{"formula": "Pt5Ni", "sg": "Cmmm", "case": "(010) surface, 5.8 Å film", "xc": "PBEsol", "average distance from each atom to its closest neighbor [Å]": 2.653, "vertical distance between the film's topmost and bottommost nuclei [Å]": 3.646, "shortest interatomic contact [Å]": 2.652}
{"formula": "In1 N1 Ti2", "sg": "R-3m", "case": "(11-20) face, 4.6 Å thick layer", "xc": "HSE06", "work function Φ [eV]": 3.76}
{"formula": "Au4 In3 Mg1 Sr2", "sg": "C222", "case": "substitutional Cd impurity at the Au site (site 1 of 3), 1 out of 12", "xc": "r2SCAN", "density of states within about 0.4 eV of the Fermi energy [states/eV per atom]": 0.461}
{"formula": "YGa2AlN4", "sg": "Pmm2", "case": "S substituting for N (next to 2 Al and 2 Ga), 12.5% S", "xc": "r2SCAN", "a [Å]": 3.383, "b lattice parameter [Å]": 6.840, "c-axis lattice parameter [Å]": 4.731, "average bond length at the dopant site (4 nearest neighbors) [Å]": 2.358, "change in average atomic volume [%]": 9.229}
{"formula": "Ga2AsSb", "sg": "I-42d", "case": "Se substituting for As, 1 in 8", "xc": "HSE06", "calculated widest gap in the density of states around E_F [eV]": 0.730, "calculated occupied-unoccupied gap [eV]": 0.000, "experiment": "undoped GaAs0.5Sb0.5 (alloy, F-43m): band gap = 0.81 eV"}
{"formula": "MgMn2F6", "sg": "R-3", "case": "(0001) surface, 15.2 Å film", "xc": "r2SCAN+rVV10", "remark": "doubtful: the cell's symmetry or starting geometry may have kept it from a lower structure", "EA [eV]": 3.95}
{"formula": "TiIrPdCu", "sg": "F-43m", "case": "(110) surface, 10.7 Å film", "xc": "HSE12s", "remark": "doubtful: it includes the strain energy of another functional's geometry", "surface energy σ [J m⁻²]": 2.06}
{"formula": "Mg2 Mo1 Pd9", "sg": "P4/mmm", "xc": "HSE12", "density of states within about 0.4 eV of the Fermi energy [states/eV per atom]": 0.389}
{"formula": "Y2Ga2ICl7", "sg": "P1", "xc": "rVV10", "mean atomic volume [Å³ per atom]": 31.2}
{"formula": "Au2 Ba1 In1 Zn1", "sg": "I-4m2", "xc": "vdW-DF-cx", "density of states within about 0.2 eV of the Fermi energy [states/eV per atom]": 0.525}
{"formula": "In1 O3 Rh1", "sg": "Pnma", "case": "(100) face, 8.1 Å thick layer", "xc": "HISS", "remark": "doubtful: it includes the strain energy of another functional's geometry", "surface energy σ [J m⁻²]": 1.86}
{"formula": "Cu2 Ru1 Ta1", "sg": "I4/mmm", "case": "(100) face, 7.3 Å thick layer", "xc": "PBEsol", "surface energy σ [J m⁻²]": 2.60}